Computed values

DFT-PBEsol gives the surface step with line direction [11̄0] on the (110) plane of MoSi₂ (molybdenum disilicide) (C11b structure, unreconstructed, one layer high, from the vicinal (1 1 -1) surface with terraces 7.8 Å wide, second lowest-energy edge termination in PBEsol at midway chemical potentials, whose least coordinated atom is Si with 5 neighbours, stoichiometric, for the Mo atom with 7 neighbours within 3.13 Å) a z − z_bulk (z along the outward normal of the vicinal surface) of -0.09 Å, a mean bond-length relaxation (d − d_bulk)/d_bulk of -2.4 % and an occupied d-band center relative to the Fermi level of -2.30 eV.